Computed values

aluminium nitride (P6₃mc), Te_N at the (112̄0) prismatic stacking fault, with a shift of 1/2[1-101], charge +1
functional: r2SCAN meta-GGA
tellurium Bader net charge at the nearest site to the fault plane: -1.59 e
distance between tellurium and its closest atom, for Te on the site nearest the fault plane: 2.407 Å
Q_Bader(Te), far from the fault: -1.61 e
distance between Te and its closest neighboring atom, far from the fault: 2.403 Å

copper (Fm3̄m), cleavage along a (111) plane doped with Te at Cu sites, 4.52 Te per nm² or 1 per 4 primitive cells of the plane, neutral cell, cut between atomic planes 2.06 Å apart, with Te in the crystal before cleaving
functional: r2SCAN meta-GGA
QTAIM atomic charge q(Te): -0.08 e
minimum Te-Cu distance: 2.527 Å
sheet-normal dilatation: 0.35 Å

gallium mononitride (P6₃mc), Te substituting for N at the I2 intrinsic stacking fault on (0001), charge +1
functional: r2SCAN meta-GGA
tellurium Bader net charge at the nearest site to the fault plane: -0.66 e
distance between tellurium and its closest atom, for Te on the site nearest the fault plane: 2.42 Å
Q_Bader(Te), far from the fault: -0.68 e
distance between Te and its closest neighboring atom, far from the fault: 2.426 Å